{"compound": "gaseous SiF", "system": "name: fluorosilylidyne radical", "method": "r2SCAN-D4//ωB97X-D3(BJ)", "remark": "not checked against measurements", "IE_v [eV]": 7.66, "EA_vert [eV]": 0.97, "vertical electron detachment energy of the anion [eV]": 1.10}
{"compound": "gaseous SbCl2", "system": "name: antimony dichloride", "method": "ωB97M-V//ωB97X-D3(BJ)", "remark": "not checked against measurements", "IE_v [eV]": 8.43, "IP_ad [eV]": 8.33, "EA_vert [eV]": 1.66}
{"compound": "gaseous Ru(CO)2(NH3)", "system": "name: amminedicarbonylruthenium", "method": "CCSD(T)//ωB97X-D3(BJ)", "remark": "not checked against measurements", "IE_v [eV]": 6.93, "IP_ad [eV]": 6.82, "EA_vert [eV]": 0.49, "AEA [eV]": 0.68, "vertical electron detachment energy of the anion [eV]": 0.76}
{"compound": "gaseous SF4Br", "system": "name: bromotetrafluorosulfur", "method": "B2GP-PLYP-D3(BJ)//ωB97X-D3(BJ)", "remark": "not checked against measurements; a species has a lower, rearranged form; the neutral has a lower form", "IE_v [eV]": 11.02, "adiabatic ionization energy (cation is a weakly bound complex of fragments) [eV]": 8.54, "EA_vert [eV]": 2.47, "AEA [eV]": 4.85}
{"compound": "gaseous GeH(OMe)3", "system": "name: trimethoxygermane", "method": "B2GP-PLYP-D3(BJ)//ωB97X-D3(BJ)", "remark": "not checked against measurements", "IE_v [eV]": 10.20, "IP_ad [eV]": 9.53}
{"compound": "gaseous Ti(SH)", "system": "name: (sulfanyl)titanium", "method": "PBE0-D3(BJ)//ωB97X-D3(BJ)", "remark": "not checked against measurements; not a one-electron transition, so may not be a spectrum's first strong band", "IE_v [eV]": 6.76}
{"compound": "gaseous Te(tBu)2", "system": "name: bis(tert-butyl)tellurium", "method": "r2SCAN-D4//ωB97X-D3(BJ)", "remark": "not checked against measurements", "IE_v [eV]": 7.22, "IP_ad [eV]": 7.14, "EA_ad (anion is a loosely bound fragment complex) [eV]": 0.33, "vertical electron detachment energy of the weakly bound anionic fragment complex [eV]": 1.82}
{"compound": "gaseous SiH2", "system": "name: silylene", "method": "r2SCAN-D4//ωB97X-D3(BJ)", "remark": "this method's mean absolute error is over its lab check's limit", "IE_v [eV]": 9.28, "AEA [eV]": 1.38}
{"compound": "gaseous ZnH(NH2)", "system": "name: amidohydridozinc", "method": "PBE0-D3(BJ)//ωB97X-D3(BJ)", "remark": "not checked against measurements", "IE_v [eV]": 9.13, "IP_ad [eV]": 8.86}
{"compound": "gaseous IO2", "system": "name: iodine dioxide", "method": "r2SCAN-D4//ωB97X-D3(BJ)", "remark": "not checked against measurements", "IE_v [eV]": 9.95, "IP_ad [eV]": 9.94, "EA_vert [eV]": 2.05, "AEA [eV]": 2.31, "vertical electron detachment energy of the anion [eV]": 2.29}
{"compound": "gaseous InF3(CO)", "system": "name: carbonyltrifluoroindium", "method": "CCSD(T)//ωB97X-D3(BJ)", "remark": "not checked against measurements", "IE_v [eV]": 13.76, "adiabatic ionisation potential (AIP) for forming the rearranged cation [eV]": 11.83, "EA_vert [eV]": 0.51}
{"compound": "gaseous TiCl4(OH2)", "system": "name: aquatetrachlorotitanium", "method": "PBE0-D3(BJ)//ωB97X-D3(BJ)", "remark": "not checked against measurements", "IE_v [eV]": 10.76, "IP_ad [eV]": 9.89, "EA_vert [eV]": 2.22, "AEA [eV]": 2.83, "vertical electron detachment energy of the anion [eV]": 3.33}